DFT results

At the PET-OMAD-S (machine-learned potential) level, SnSiGe2 [Cm] shows a G_VRH of 24.53 GPa, a Young's modulus (Voigt–Reuss–Hill average) of 64.24 GPa, an excess enthalpy over a mechanical mixture of Fmm2 SnSi3 and Fmm2 SnGe3 of 5.121 meV/atom, a Poisson's ratio νH in the Hill approximation of 0.310, an empirically estimated Vickers hardness of 3.703 GPa and a polycrystalline P-wave velocity of 4.376 km s⁻¹.